compound, symmetry, method, result, experiment
Tl2MnF4, "I4/mmm, #139", r²SCAN+U, hole mass (in the ab plane) 27 m_e; hole mass (along c) 14 m_e, -
Y2Pd2Ag3, "C2/m, #12", r2SCAN meta-GGA, mean Bader basin volume (Y) 15.9 Å³; mean Bader basin volume (Pd) 23.6 Å³; mean Bader basin volume (Ag) 20.9 Å³, -
MnS3O9, "Cc, #9", r²SCAN+U, electron mass (along c) 5.7 m_e; electron mass (normal to the bc plane) 47 m_e, -
Ti3Ta, Pmm2, r2SCAN meta-GGA, net spin moment (with spin-orbit coupling) 0.26 μB per formula unit, -
Y2MnS4, "Cmc21, #36", r2SCAN meta-GGA, energy above hull 37 meV/atom; cohesive energy 5.33 eV/atom; density 3.97 g/cm³, density = 3.94 g/cm³ (MnY2S4 type)
La3AuIn3Ge2, P-62m, r2SCAN meta-GGA, interband ε2 (3 eV) 17; interband ε2 (5 eV) 6.3, -
BiAtBr4, "C2/c, #15", r²SCAN+rVV10, energy above hull 51 meV/atom; density 5.18 g/cm³; formation energy with spin-orbit coupling -0.492 eV/atom, -
silver tin diselenide (AgSnSe2), "P4/mmm, #123", r2SCAN meta-GGA, interband ε2 (0.5 eV) 33; interband ε2 (0.75 eV) 27; interband ε2 (1 eV) 7.7; interband ε2 (1.25 eV) 2.4; interband ε2 (1.5 eV) 1.6; interband ε2 (2 eV) 8.6, -